First-principles data

When PtO2 (space group Pa-3) is calculated with DFT (PBEsol), the average volume per atom is 9.9 A^3/atom.